Simulation summary

ZnO [P3m1, trigonal], (0001) biaxial strain, ε∥ = +3.6%, ε⊥ = 0 by DFT-HSE06 -> computed band gap 2.30 eV; vs experimental value: unstrained ZnO (phase not stated): band gap = 3.2 eV (probably optical gap)